DFT results

formula; symmetry; theory; mean distance from Cs to its 15 nearest neighbours [Å]
CsKAuP; P21/m; HSE06; 3.857